- Mn2CoNi [Pmmm, #47], external pressure of 4 GPa: GGA-PBE density of states within about 0.4 eV of the Fermi level 1.263 states/eV per atom, largest spin moment on one atom 2.346 μB